Simulation summary

r²SCAN run on Co2NiGa3 in P-3m1 (remark: doubtful) finished: lowest optical phonon at the zone centre (negative if imaginary) = 83.54 cm⁻¹
MACE-MPA-0 (machine-learned potential) run on Cu1 Ga4 Rh3 in I4/mmm, tetragonal (remark: doubtful: it relaxed to a cell whose proportions differ from the given one's by over 8%) finished: lowest optical phonon at the zone centre (negative if imaginary) = 49.22 cm⁻¹
MACE-MPA-0 (machine-learned potential) run on Mn1 Ru1 V1 Zn1 in F-43m, cubic finished: lowest optical phonon at the zone centre (negative if imaginary) = 137.1 cm⁻¹
PBEsol run on Sc3 Se1 Si1 in P2_1/m, monoclinic finished: lowest optical phonon at the zone centre (negative if imaginary) = 78.62 cm⁻¹
PBEsol run on Al1 Ni2 Ti2 in P4/mbm, tetragonal finished: lowest optical phonon at the zone centre (negative if imaginary) = 131.8 cm⁻¹
PBEsol run on Ge1 K1 Te3 in P-1, triclinic finished: lowest optical phonon at the zone centre (negative if imaginary) = 34.43 cm⁻¹
Stillinger-Weber (force field) run on CdHg4Se3Te2 in Imm2 finished: lowest optical phonon at the zone centre (negative if imaginary) = 33.85 cm⁻¹
PET-OMat-S (machine-learned potential) run on Ni1 Sn1 Y1 in P-62m, hexagonal finished: lowest optical phonon at the zone centre (negative if imaginary) = 96.19 cm⁻¹
PET-MAD-S 1.6 (machine-learned potential) run on Ru2PtCuAl2 in P4/mmm finished: lowest optical phonon at the zone centre (negative if imaginary) = 88.95 cm⁻¹
PBEsol run on Al2 La1 Y1 in P4/mmm, tetragonal finished: lowest optical phonon at the zone centre (negative if imaginary) = 97.61 cm⁻¹
PBEsol run on Co2 Sn1 Zr2 in Cmmm, orthorhombic finished: lowest optical phonon at the zone centre (negative if imaginary) = 93.31 cm⁻¹
SevenNet-l3i5 (machine-learned potential) run on Ag1 Sc2 Zr2 in I4/mmm, tetragonal finished: lowest optical phonon at the zone centre (negative if imaginary) = 59.61 cm⁻¹
rigid-ion Morse (force field) run on Cu1 Gd1 O2 in R-3m, rhombohedral (remark: doubtful: it relaxed to a cell whose proportions differ from the given one's by over 8%) finished: lowest optical phonon at the zone centre (negative if imaginary) = 24.16 cm⁻¹
PBEsol run on Se3 V2 in Cm, monoclinic finished: lowest optical phonon at the zone centre (negative if imaginary) = 83.30 cm⁻¹
PBEsol run on Cs3Rb2I5 in C2/m finished: lowest optical phonon at the zone centre (negative if imaginary) = 26.29 cm⁻¹
r²SCAN run on Ga1 Ni4 Pt4 in I4/mmm, tetragonal (remark: doubtful) finished: lowest optical phonon at the zone centre (negative if imaginary) = 94.55 cm⁻¹
PET-OMat-S (machine-learned potential) run on BaYIn2 in P4/mmm finished: lowest optical phonon at the zone centre (negative if imaginary) = 62.79 cm⁻¹
PET-OMat-S (machine-learned potential) run on Nb2V3Fe in P63/mmc finished: lowest optical phonon at the zone centre (negative if imaginary) = 117.3 cm⁻¹
SevenNet-l3i5 (machine-learned potential) run on C1 S1 V2 in R-3m, rhombohedral finished: lowest optical phonon at the zone centre (negative if imaginary) = 194.8 cm⁻¹
PBEsol run on Al1 As1 Ga4 Sb4 in Cm, monoclinic finished: lowest optical phonon at the zone centre (negative if imaginary) = 49.32 cm⁻¹
MACE-MPA-0 (machine-learned potential) run on In1 Sn1 Zr1 in Cmcm, orthorhombic finished: lowest optical phonon at the zone centre (negative if imaginary) = 60.03 cm⁻¹
MACE-MPA-0 (machine-learned potential) run on Ga2 In1 Sb3 in C222_1, orthorhombic finished: lowest optical phonon at the zone centre (negative if imaginary) = 31.03 cm⁻¹
PET-OMat-S (machine-learned potential) run on C4 Hf1 Si2 Ta1 in P3m1, trigonal finished: lowest optical phonon at the zone centre (negative if imaginary) = 47.56 cm⁻¹
rVV10 run on Mo1 S2 Se2 Ta1 in P2/m, monoclinic finished: lowest optical phonon at the zone centre (negative if imaginary) = 20.29 cm⁻¹
PBEsol run on Cu5 Pt2 in C2/c, monoclinic finished: lowest optical phonon at the zone centre (negative if imaginary) = 72.83 cm⁻¹
PET-OMAD-S (machine-learned potential) run on Ga2 Hf1 Nb2 in P4/mbm, tetragonal finished: lowest optical phonon at the zone centre (negative if imaginary) = 70.56 cm⁻¹
PBEsol run on La1 Ni4 Y2 Zn2 in C2/m, monoclinic finished: lowest optical phonon at the zone centre (negative if imaginary) = 69.29 cm⁻¹
PET-OMAD-S (machine-learned potential) run on Hf1 N6 Y5 in C2/m, monoclinic finished: lowest optical phonon at the zone centre (negative if imaginary) = 129.8 cm⁻¹
PBEsol run on Ga2 In2 La3 in C2/m, monoclinic finished: lowest optical phonon at the zone centre (negative if imaginary) = 56.90 cm⁻¹
PBEsol run on Hf1 In3 Sc2 in P4/mmm, tetragonal finished: lowest optical phonon at the zone centre (negative if imaginary) = 65.32 cm⁻¹
PBEsol run on V4W3 in I4/mmm finished: lowest optical phonon at the zone centre (negative if imaginary) = 54.88 cm⁻¹
Stillinger-Weber (force field) run on Cd4 Hg1 Se5 in R3m, rhombohedral finished: lowest optical phonon at the zone centre (negative if imaginary) = 35.13 cm⁻¹